Computed values

scheelite-type YAsO4 in I41/a, (001) surface, 11.1 Å film
functional: r²SCAN
ionisation energy: 7.70 eV

L11 NiCu in R-3m, (10-10) surface, 5.1 Å film
functional: GGA-PBE
DOS within ~0.2 eV of EF: 1.098 states/eV per atom
spin polarization around the Fermi energy: -57.24 %
largest local spin magnetic moment μ_spin: 0.645 μ_B

Si2CGe in Cm, (010) surface, 3.4 Å film
functional: LDA
ionisation energy: 4.98 eV

W3MoSe4Te4 in Pmm2
functional: PBE+D3(BJ)
unit-cell edge length a: 3.388 Å
b-axis length: 13.37 Å
lattice parameter c: 5.854 Å

Ge5S2Te3 in Cm, (010) surface, 6.0 Å film
functional: GGA-PBE
remark: doubtful: it includes the strain energy of another functional's geometry
surface energy γ: 0.32 J m-2

TiSi (titanium silicide) in Cmmm, (010) surface plane, film thickness 8.2 Å
functional: GGA-PBEsol
surface energy γ: 1.41 J m-2

(112̄0)-oriented InGaAsBi surface in R3m, film thickness 6.6 Å
functional: r²SCAN
remark: doubtful: it includes the strain energy of another functional's geometry
surface energy γ: 0.48 J m-2

Al2PAs in Pmn21
functional: GFN1-xTB (tight binding)
mean atomic volume: 21.5 Å^3/atom

Ca2N in R-3m
functional: GGA-PBE
DOS within ~0.2 eV of EF: 0.289 states/eV per atom
avg. Fermi velocity vF: 4.817 10⁵ m/s

RbKCl2 in P4/mmm
functional: PET-OMat-S (machine-learned potential)
heat of formation: -2.09 eV atom⁻¹

(112̄0)-oriented AuGaSTe surface in R3m, film thickness 8.5 Å
functional: WC
electron affinity: 4.22 eV

ordered WS₀.₅Se₁.₅ in C2/m, 2D sheet, 2L
functional: PET-MAD-S 1.6+D3(BJ) (machine-learned potential)
cleavage energy: 0.47 J m-2